First-principles data

[DFT (LDA)] anatase (TiO2), applied [001]–[100] shear of +3%: calculated minimum direct band gap = 2.371 eV [measured: unstrained TiO2 (anatase, I41/amd): smallest direct gap = 3.5 eV]